First-principles data

formula; space group; functional; result
Cd4ZnS5; R3m; GW (G0W0@r²SCAN); calculated band gap E_g 2.43 eV
orthorhombic C6H2K2N2O4; Pnma; r²SCAN+rVV10; "C44 11.7 GPa; C55 -0.4 GPa; C66 5.6 GPa"
rhombohedral CrSnS3; R-3; r²SCAN+rVV10 shifted to the HSE06 gap; "calculated onset–gap separation (E_onset − E_gap) 0.56 eV; optical absorption edge at 10 μm⁻¹ (direct transitions only) 2.30 eV; direct absorption coefficient at 589 nm 3.4 per μm; theoretical maximum power conversion efficiency of a 0.5 μm thick solar cell from direct absorption 18.1 %"
Sr2PdAuN; P4/mmm; r2SCAN; "normalized volume derivative of the magnetic moment, (V/M)(dM/dV) 1.31; hydrostatic bulk modulus 65.0 GPa"
Rb8Br5Cl3; R-3m; r²SCAN+rVV10; "ΔE_hull 8 meV atom⁻¹; energy of cohesion 3.21 eV/atom; crystal density 3.23 g/cc"
rhombohedral Sc2BiS; R-3m; r2SCAN; "Sc 3d orbital occupancy per atom 1.9; barycentre of the filled part of the Sc 3d band referenced to the Fermi energy -2.65 eV; Bi 6s orbital occupancy per atom 1.7; barycentre of the filled part of the Bi 6s band referenced to the Fermi energy -11.21 eV; Bi 6p orbital occupancy per atom 3.9; barycentre of the filled part of the Bi 6p band referenced to the Fermi energy -2.64 eV"
orthorhombic FrHCl2; Immm; r²SCAN+rVV10; "ΔE_hull 21 meV atom⁻¹; crystal density 3.54 g/cc; formation energy E_f calculated with spin–orbit coupling (SOC) -1.464 eV/atom"
SrPd9Ga2; I41/amd; r2SCAN; "C_abs/V of a small sphere in water (400–700 nm) 17 μm²/μm³; C_abs/V of a small sphere in water (700–1350 nm) 6.4 μm²/μm³"
monoclinic Ni2PtS6; C2/m; r²SCAN+rVV10; "C11 36.5 GPa; C12 16.4 GPa; C13 20.5 GPa; C22 174 GPa; C23 55.3 GPa; C33 176 GPa"
monoclinic MgH2F6; C2/c; r2SCAN; V/N 10.5 Å3/atom
Sc2SbS; R3m; r2SCAN; average interband contribution to Im(ε) in the 800–2500 nm range 13
tetragonal ScGeMoO6; P42nm; r²SCAN+U; valence-band separation E_v1 − E_v2 within the VBM spin channel 0.39 eV
triclinic C6H13N3O2S; P-1; r²SCAN+rVV10 shifted to the HSE06 gap; "long-wavelength refractive index 1.66; clamped-ion dielectric permittivity ε(∞) 2.76; refractive index at a wavelength of 589 nm 1.69; Δn(λ → ∞) 0.211; Δn at 589 nm 0.229; V_d 41"
Cs3HTe; Pm-3m; r²SCAN+rVV10; calculated min. direct gap (incl. SOC) 2.55 eV
orthorhombic GdYAg2Se4; Cmm2; r2SCAN; ΔH_f -1.42 eV/atom
tetragonal FeRhPtGa; I-4m2; HSE06; calculated band gap E_g 0.00 eV